Task: estimate the PBEsol on HSE06 geometries result for Na on the Al site (Na_Al) in w-AlN (charge q = +2, electron spin 1, symmetry ≈ C_3v) (remark: such values missed their lab check; the ground state is unsure; may be spin-contaminated; not corrected for spin contamination).
Answer: electron spin dipole-dipole part of the fine-structure parameter D 3208 MHz and magnitude of the transverse zero-field splitting from dipolar spin-spin coupling alone 0.00 MHz

Q: What does r2SCAN on HSE06 geometries give for a Li substitutional (Li_C) in cubic C (Fd-3m) (q = 0, S = 3/2, approximately C_3v symmetry) (remark: such values missed their lab check; not corrected for spin contamination)?
A: The electron spin dipole-dipole part of the fine-structure parameter D is -432 MHz and the magnitude of the transverse zero-field splitting from dipolar spin-spin coupling alone is 0.00 MHz.

Task: estimate the DD-PBE0 on HSE06 geometries result for a N–N defect pair (N_O–N_O) in cubic MgO (Fm-3m) (charge +2, S = 1, approximately D2h symmetry) (remark: such values missed their lab check; not corrected for spin contamination; values under 150 MHz may be the supercell's).
Answer: electron spin dipole-dipole part of the fine-structure parameter D 24961 MHz and magnitude of the transverse zero-field splitting from dipolar spin-spin coupling alone 42 MHz

Task: estimate the DD-PBE0 on HSE06 geometries result for a N–Y defect pair (N_O–Y_Hf) in zircon-type HfSiO₄ (charge q = 0, electron spin 1, symmetry ≈ Cs) (remark: such values missed their lab check; not corrected for spin contamination).
Answer: electron spin dipole-dipole part of the fine-structure parameter D 46209 MHz and magnitude of the transverse zero-field splitting from dipolar spin-spin coupling alone 156 MHz